DFT results

Al4LiNa3O8 (space group C2)
functional: r²SCAN
m_h* (harmonic average over directions): 2.526 m_e

Ti4VCN4 (space group Immm), -1.5% biaxial strain in the (001) plane, other dimensions held
functional: r²SCAN
electronic DOS in a window of about ±0.2 eV centered on the Fermi energy: 0.429 states/eV per atom
strain energy: 10.23 meV atom⁻¹
mean in-plane stress σ_∥ (positive = tensile): -11.75 GPa